CsCl-type AlOs (110) surface, 6.4 Å slab by r²SCAN+rVV10 => vacuum work function 4.9 eV